Calculated properties

orthorhombic Ca3 In2 O6 in No. 26 by G0W0 from r2SCAN (with r2SCAN's spin-orbit coupling added) -> calculated lowest direct energy gap at the G0W0 level including spin–orbit interaction 4.39 eV, smallest vertical gap minus band gap by single-shot GW including spin-orbit effects 0.02 eV
cubic K2 S3 Sn2 in No. 199 by G0W0 from r2SCAN (with r2SCAN's spin-orbit coupling added) -> calculated lowest direct energy gap at the G0W0 level including spin–orbit interaction 1.90 eV, smallest vertical gap minus band gap by single-shot GW including spin-orbit effects 0.00 eV
rhombohedral ordered Mg₀.₅Hg₀.₅O in No. 166 by G0W0 from r2SCAN (with r2SCAN's spin-orbit coupling added) -> calculated lowest direct energy gap at the G0W0 level including spin–orbit interaction 4.00 eV, smallest vertical gap minus band gap by single-shot GW including spin-orbit effects 0.55 eV
rhombohedral Bi2 S2 Se1 in No. 166 by G0W0 from r2SCAN (with r2SCAN's spin-orbit coupling added) -> calculated lowest direct energy gap at the G0W0 level including spin–orbit interaction 0.66 eV, smallest vertical gap minus band gap by single-shot GW including spin-orbit effects 0.00 eV
triclinic Ag2 Hg1 Se3 Si1 Te1 in No. 1 by G0W0 from r2SCAN (with r2SCAN's spin-orbit coupling added) -> calculated lowest direct energy gap at the G0W0 level including spin–orbit interaction 1.62 eV, smallest vertical gap minus band gap by single-shot GW including spin-orbit effects 0.00 eV
Zn2TiO4 in P4322 by G0W0 from r2SCAN (with r2SCAN's spin-orbit coupling added) -> calculated lowest direct energy gap at the G0W0 level including spin–orbit interaction 4.57 eV, smallest vertical gap minus band gap by single-shot GW including spin-orbit effects 0.00 eV
monoclinic Cl4 Sb1 Tl1 in No. 14 by G0W0 from r2SCAN (with r2SCAN's spin-orbit coupling added) -> calculated lowest direct energy gap at the G0W0 level including spin–orbit interaction 5.09 eV, smallest vertical gap minus band gap by single-shot GW including spin-orbit effects 0.18 eV
monoclinic In5 P3 S3 in No. 8 by G0W0 from r2SCAN (with r2SCAN's spin-orbit coupling added) -> calculated lowest direct energy gap at the G0W0 level including spin–orbit interaction 1.95 eV, smallest vertical gap minus band gap by single-shot GW including spin-orbit effects 0.00 eV
monoclinic Au2 S2 Sb1 in No. 12 by G0W0 from r2SCAN (with r2SCAN's spin-orbit coupling added) -> calculated lowest direct energy gap at the G0W0 level including spin–orbit interaction 1.78 eV, smallest vertical gap minus band gap by single-shot GW including spin-orbit effects 0.54 eV
CdZn2S3 in Cc by G0W0 from r2SCAN (with r2SCAN's spin-orbit coupling added) -> calculated lowest direct energy gap at the G0W0 level including spin–orbit interaction 3.13 eV, smallest vertical gap minus band gap by single-shot GW including spin-orbit effects 0.00 eV
triclinic Cd1 Cs3 Te3 in No. 2 by G0W0 from r2SCAN (with r2SCAN's spin-orbit coupling added) -> calculated lowest direct energy gap at the G0W0 level including spin–orbit interaction 2.56 eV, smallest vertical gap minus band gap by single-shot GW including spin-orbit effects 0.05 eV
SbSiTe3 in R-3 by G0W0 from r2SCAN (with r2SCAN's spin-orbit coupling added) -> calculated lowest direct energy gap at the G0W0 level including spin–orbit interaction 0.61 eV, smallest vertical gap minus band gap by single-shot GW including spin-orbit effects 0.00 eV
BaGa2GeSe6 in P1 by G0W0 from r2SCAN (with r2SCAN's spin-orbit coupling added) -> calculated lowest direct energy gap at the G0W0 level including spin–orbit interaction 3.18 eV, smallest vertical gap minus band gap by single-shot GW including spin-orbit effects 0.07 eV
rhombohedral LiInS₂ (lithium thioindate) in No. 166 by G0W0 from r2SCAN (with r2SCAN's spin-orbit coupling added) -> calculated lowest direct energy gap at the G0W0 level including spin–orbit interaction 3.24 eV, smallest vertical gap minus band gap by single-shot GW including spin-orbit effects 0.20 eV
trigonal Al1 C1 N1 Si1 in No. 156 by G0W0 from r2SCAN -> calculated lowest direct energy gap at the G0W0 level including spin–orbit interaction 5.88 eV, smallest vertical gap minus band gap by single-shot GW including spin-orbit effects 0.96 eV
monoclinic tungsten trioxide in No. 14 by G0W0 from r2SCAN (with r2SCAN's spin-orbit coupling added) -> calculated lowest direct energy gap at the G0W0 level including spin–orbit interaction 3.05 eV, smallest vertical gap minus band gap by single-shot GW including spin-orbit effects 0.00 eV
cubic Nb1 Se4 Tl3 in No. 217 by G0W0 from r2SCAN (with r2SCAN's spin-orbit coupling added) -> calculated lowest direct energy gap at the G0W0 level including spin–orbit interaction 2.70 eV, smallest vertical gap minus band gap by single-shot GW including spin-orbit effects 0.02 eV
orthorhombic antiperovskite Ca₃SiO in No. 62 by G0W0 from r2SCAN -> calculated lowest direct energy gap at the G0W0 level including spin–orbit interaction 0.84 eV, smallest vertical gap minus band gap by single-shot GW including spin-orbit effects 0.00 eV
Ag2BeSiTe4 in I-42m by G0W0 from r2SCAN (with r2SCAN's spin-orbit coupling added) -> calculated lowest direct energy gap at the G0W0 level including spin–orbit interaction 0.90 eV, smallest vertical gap minus band gap by single-shot GW including spin-orbit effects 0.06 eV
Ca2MgSi2O7 in P-421m by G0W0 from r2SCAN -> calculated lowest direct energy gap at the G0W0 level including spin–orbit interaction 8.28 eV, smallest vertical gap minus band gap by single-shot GW including spin-orbit effects 0.52 eV
cubic Ru1 Se1 Te1 in No. 198 by G0W0 from r2SCAN (with r2SCAN's spin-orbit coupling added) -> calculated lowest direct energy gap at the G0W0 level including spin–orbit interaction 0.68 eV, smallest vertical gap minus band gap by single-shot GW including spin-orbit effects 0.17 eV
Pb9As4S15 in R3m by G0W0 from r2SCAN (with r2SCAN's spin-orbit coupling added) -> calculated lowest direct energy gap at the G0W0 level including spin–orbit interaction 2.23 eV, smallest vertical gap minus band gap by single-shot GW including spin-orbit effects 0.19 eV
monoclinic Mg1 Se3 Zn2 in No. 9 by G0W0 from r2SCAN (with r2SCAN's spin-orbit coupling added) -> calculated lowest direct energy gap at the G0W0 level including spin–orbit interaction 3.14 eV, smallest vertical gap minus band gap by single-shot GW including spin-orbit effects 0.00 eV
In2GeSe in I-42d by G0W0 from r2SCAN (with r2SCAN's spin-orbit coupling added) -> calculated lowest direct energy gap at the G0W0 level including spin–orbit interaction 0.32 eV, smallest vertical gap minus band gap by single-shot GW including spin-orbit effects 0.00 eV